Computed values

r²SCAN predicts that an Y_Pt[0] center (site 2 of 5) in Y2Pt8P (Cm, #8) (supercell size: 33 atoms) (remark: doubtful: the result may have an error that comes from the set-up or the analysis) has an average outward movement of the atoms coordinating the defect site of 0.404 Å.
PBEsol gives a (010)-cut slab of VMo2 (slab thickness ca. 11 Å, Miller indices {110} in the underlying cubic lattice, Cr substitution at the outermost V positions) a ⟨dNN⟩ of 2.530 Å, an out-of-plane distance between the outermost atoms of 8.580 Å and a nearest-neighbour distance from a substitution site to the rest of the slab of 2.429 Å.
HSE06 predicts that a V_Zn[0] center (site 3 of 3) in CdZn3STe3 (Pm, #6) (supercell size: 32 atoms) (remark: doubtful: the run may have ended in a false, metastable or unconverged electronic or spin state) has a calculated maximum gap around the Fermi energy of 1.791 eV and a calculated energy gap between occupied and unoccupied states of 0.000 eV.
HSE06 predicts that the (010) surface plane of Rb2CuTaSe4 (Fddd, #70) (13.8 Å thick) has a ⟨dNN⟩ of 2.671 Å, a film thickness t from the outermost nuclear positions of 12.93 Å and a shortest nearest-neighbor distance of 2.388 Å.
HSE06 predicts that an O_i[0] center in Ti2In (P6_3/mmc, #194) (36-atom simulation cell, with respect to the elemental phases) (remark: doubtful: it includes the strain energy of another functional's geometry) has a formation enthalpy of -4.28 eV.
PBE0 predicts that Rh2BiPS2 (P2_1, #4) has a calculated electronic band gap of 1.82 eV.
DSH predicts that a F_C center (site 6 of 6) in Si2C3 (Cm, #8) (substitution level 1/30) has a calculated maximum gap around the Fermi energy of 1.252 eV, a calculated energy gap between occupied and unoccupied states of 1.252 eV, a M_tot per cell of 1 Bohr magnetons and a largest on-site spin moment of 0.379 Bohr magnetons.
PBEsol gives a Na_Ca center in CaPt4Si2 (P4_2/mnm, #136) (substitution level 1/4) a density of states within about 0.4 eV of the Fermi energy of 0.400 states/eV per atom.
PBEsol gives the (100) surface plane of LaScRhSi2 (I-4m2, #119) (8.3 Å thick) a γ_surf of 1.67 J/m2.
r²SCAN+D3(BJ) predicts that HfTaV2S8 (P2/m, #10) has a calculated electronic band gap of 0.00 eV.
PBEsol predicts that the (101) surface plane of Pr2O2Te (I4/mmm, #139) (3.8 Å thick) has a net magnetic moment μ of 0.80 μB/atom.
DD-RSH-CAM predicts that a Ge_B center in CaB2H8 (P4_2/m, #84) (substitution level 1/8) has a calculated maximum gap around the Fermi energy of 4.068 eV, a calculated energy gap between occupied and unoccupied states of 3.099 eV, a M_tot per cell of 1 Bohr magnetons and a largest on-site spin moment of 0.133 Bohr magnetons.
EV93 gives Ti8Ir2Ga (C2/m, #12) a calculated electronic band gap of 0.00 eV.
PBEsol gives the (100) surface plane of Fe5Co3 (I4/mmm, #139) (5.9 Å thick) a γ_surf of 2.80 J/m2.
PBEsol gives a V_Rh[0] center in SrMg2Rh2 (I4/mmm, #139) (25-atom simulation cell, with respect to the elemental phases) a formation enthalpy of 0.45 eV.
HSE06 predicts that the (11-20) surface plane of TaWC2 (P-6m2, #187) (4.4 Å thick) has a density of states within about 0.2 eV of the Fermi energy of 0.291 states/eV per atom.
PBEsol predicts that Mn4AlSnC2 (P-6m2, #187) (remark: not the ground state) has a density of states within about 0.4 eV of the Fermi energy of 0.719 states/eV per atom, a spin polarisation near the Fermi level of -16.39 % and a largest on-site spin moment of 1.767 Bohr magnetons.
r²SCAN gives a Sb_Ca center in davemaoite (CaSiO3) (Pm-3m, #221) (substitution level 1/8) (remark: doubtful: the cell's symmetry or starting geometry may have kept it from a lower structure) an average nearest-neighbor distance at the 12-coordinate dopant site of 2.592 Å.
PET-OMat-S (machine-learned potential) gives the (100) surface of KHI2 (I4/mcm) (3.9 Å film) a γ_surf of 0.07 J/m2.
PBEsol gives AgBi2F8 (C2/m, #12) a bulk elastic modulus of 51 GPa.
BEEF-vdW predicts that a Ta_V center (site 3 of 5) in V11Ru (C2/m, #12) (substitution level 1/22) (remark: doubtful: it includes the strain energy of another functional's geometry) has a substitutional energy of 0.33 eV.
PBEsol+DMFT predicts that Li2PdBr6 (P-31m, #162) has a largest persistent d-electron local moment in the paramagnet of 0.000 Bohr magnetons and a largest instantaneous d-shell magnetic moment of 1.005 Bohr magnetons.
HSE06 gives the (110) surface plane of Mn3Ni2 (P4/mmm, #123) (7.8 Å thick) (remark: doubtful) a spin polarisation near the Fermi level of -13.49 %.
PBEsol gives Pt substituting for Ag (next to 2 Ag and 11 Co) in Co5NiAg2 (Cm) (1 in 6) a density of states within about 0.4 eV of the Fermi energy of 1.056 states/eV per atom, a spin polarisation near the Fermi level of -66.85 %, a M_tot per cell of 27.09 Bohr magnetons and a largest on-site spin moment of 1.730 Bohr magnetons.